Simulation summary

According to r2SCAN, Ru2TiSi [Fm-3m] has an enthalpy of formation of -0.97 eV per atom.